Simulation summary

a Ge vacancy near the interface of GeO2 on Ge(001), 5.1 Å into the Ge from interface 1, at a site bonded to 4 Ge; DFT-HSE06 (remark: one site in one model; not converged with the cell's size; this method missed its lab check); transition level above valence band of amorphous GeO2 (-1/-2): 3.76 eV; transition level below conduction band of amorphous GeO2 (-1/-2): 1.42 eV